* LiLuO2 in I41/amd, compare: structure: PBEsol against the same structure PBEsol energy relative to the lower-energy structure in its trial report 0.0 meV atom⁻¹
* MgTe in Pm-3n, compare: structure: PBEsol against the same structure relaxed again PBEsol energy relative to the lower-energy structure in its trial report 99 meV atom⁻¹